DFT results

| Formula | Symmetry | System | Method | c-axis resistivity scaling figure of merit (ρ0λ) [10⁻¹⁶ Ω m²] |
|---|---|---|---|---|
| AlB2-type vanadium diboride | - | - | r2SCAN | 6.170 |
| Nb2VC3 | No. 164 | - | r2SCAN | 8.870 |
| Mg2RhAl3 | No. 166 | - | r2SCAN | 15.22 |
| Hf2PdH2 | I4/mmm | - | PBEsol | 9.295 |
| Ru2Ga3 | No. 139 | with the lattice vectors of Ru2Al3 | PBEsol | 18.12 |
| LaScGa4 | No. 191 | - | PBEsol | 16.34 |
| CdGa | No. 187 | - | PBEsol | 8.020 |
| Sc2TaNbGe2 | No. 115 | - | r2SCAN | 11.66 |
| Mg2ScZn | No. 99 | - | r2SCAN | 13.10 |
| RuPdAs | No. 129 | - | r2SCAN | 12.99 |
| MgGa2 | No. 191 | - | PBEsol | 6.549 |
| LaAuZn2Ge | No. 107 | - | r2SCAN | 18.60 |